HSE06 gives the (11-20) face of Se2SmTl (R-3m) (4.2 Å film) (remark: doubtful) a computed electronic band gap of 1.22 eV.